r2SCAN+rVV10//rev-vdW-DF2 run on surface reaction AlCl3* → AlCl2* + Cl* on aluminum-terminated Al3Ta(110) precovered with 3.6 N(CH3)2/nm², slab cell with a surface area of 1.4 nm² (remark: the same calculation in rev-vdW-DF2 missed its lab check on clean surfaces' barriers; no saddle, and the path may rise further) finished: maximum energy along the proposed reaction path, relative to the adsorbed reactant = 0.94 eV, barrier along the proposed path, relative to the gas-phase reactant = -1.04 eV
r2SCAN-D4/SMD//B3LYP-D4 with no outer waters run on [Co(NO3)(H2O)5]²⁺ + NO3⁻ = [Co(NO3)2(H2O)4]⁺ + H2O (aqueous), ligand, in any protonation state: nitrate (remark: the same calculation in ωB97M-V/SMD missed its lab check; the method's mean absolute error on like measurements is 10.1 log units) finished: log10 of the association constant at 25 °C = 5.6
PBE0-D4//rev-vdW-DF2 run on solid Mg(thf)(C5H5)2, molecular crystal, sp. gr. C2/c, Z(primitive) = 2 (remark: the same calculation in rev-vdW-DF2 missed its lab check on differences between like compounds; melting and decomposition are ignored; this method overstates metal-organics' vapor pressures, on average over tenfold; a very soft mode may overstate the entropy and pressure) finished: vapour pressure at 25 °C expressed as log₁₀(p/Pa) = -0.4, vapour pressure at 75 °C expressed as log₁₀(p/Pa) = 2.3, vapour pressure at 125 °C expressed as log₁₀(p/Pa) = 4.3, vapour pressure at 175 °C expressed as log₁₀(p/Pa) = 5.8, sublimation point at 1 Torr = 345 K
HISS run on α-quartz SiO2, N–Li defect pair (N_{O}–Li_{i}), total magnetic moment 1 μB for q = -1 and 0 μB for q = -2, metastable configuration at q = -1 (remark: one charge is never the lowest (negative U); the pair isn't bound at some charges) finished: offset ΔQ of the potential energy curve minima for charge states -1 and -2 = 10.73 amu^½ Å, max. atomic displacement, -1/-2 = 1.25 Å
rev-vdW-DF2 run on BHI2(ads) → BHI(ads) + I(ads) on the Mo(110) surface (remark: not checked against measurements) finished: reaction energy for separately adsorbed reactants and products = -3.26 eV
r2SCAN run on Th diffusion along the coherent interface of Ir(111) with Ru(0001), 1:1 interface supercell, azimuthal rotation 0°, misfit strain of 0.5% and 0.5% taken up by Ru (remark: this method missed its lab check; an idealized interface) finished: Th_Ir–V_Ir pair migration barrier along [-101] = 2.64 eV, Th_Ir–V_Ir pair migration barrier along [1-21] = 2.64 eV
RPBE run on Pd_4 cluster on the clean RuAl(110) surface, lowest total energy among the structures sampled, no cluster-surface reaction (remark: the same calculation in r2SCAN+rVV10 missed its lab check) finished: energy per atom to break the cluster up completely into isolated adatoms on the surface = 0.05 eV, adatom detachment energy (one atom, final state an isolated adatom) = 0.13 eV, average binding energy per atom of the supported cluster, free-atom reference (positive = bound) = 3.31 eV, E_2 + E_2 − EN (adsorbed clusters, N the total number of atoms) = 0.19 eV
RPBE on r2SCAN geometries run on RuTi [Pm-3m], K migration by the vacancy mechanism, on Ru's site, paired with a vacancy of Ru, rich limits set by the pure elements or spontaneous vacancies, ignoring other compounds (remark: the same calculation in r2SCAN missed its lab check; diffusion in real samples may be far faster) finished: activation energy of diffusion with equilibrium vacancies, Ru-rich = 5.82 eV, activation energy of diffusion with equilibrium vacancies, Ti-rich = 4.34 eV
rev-vdW-DF2 run on bare InAs(110), band of the rock of CH3 bonded to N (the higher in wavenumber of 2 such; one mode per cell) at the reacting site after the step SiMe3(NMe2) → SiMe3* + NMe2*, 1.6 nm² per periodic cell (remark: the product may have lower forms) finished: ω_harm = 1206 cm-1
HSE06 on r2SCAN geometries run on In-Ga-Zn oxide (amorphous, 1:3:6 metal atomic ratio), O atom (bonded to 4 Zn; 2.89 Å from the defect) at an O vacancy holding one H (charge +1; as H on metal; the missing O was bonded to 1 In, 1 Ga and 2 Zn; nearest metals Zn at 1.9 Å, Zn at 2.0 Å, Ga at 2.4 Å, In at 2.4 Å and Zn at 2.9 Å) (remark: such values missed their lab check; a learned potential made the glass) finished: oxygen-17 quadrupolar coupling C_Q = 1.76 MHz
r2SCAN on HSE06 geometries run on A-type La2O3, Fe atom occupying a La lattice site (Fe_{La}), charge +2, spin 7/2, about Cs symmetry, nucleus: O with 5 La at 2.64 to 2.78 Å and 3 O at 2.66 to 3.02 Å, 3.28 Å from the atom with the most spin, mean of 2 alike finished: nuclear quadrupole coupling constant of ¹⁷O = -13.1 MHz, spin density integrated over the atom's Voronoi cell = 0.749 electrons
HSE06 (partly with r2SCAN force constants) + T-matrix and Boltzmann transport run on ZnTe, Ge atom occupying a Zn lattice site (Ge_{Zn}), neutral, defect concentration 1 × 10²⁰ cm⁻³ (remark: the same calculation in r2SCAN missed its lab check; from a small supercell, whose images affect the defect strongly) finished: lattice thermal conductivity κL at 300 K in the mass-only approximation for defect scattering = 17.9 W m-1 K-1, lattice thermal conductivity κL at 300 K including only the force-constant perturbation of the defect = 7.33 W m-1 K-1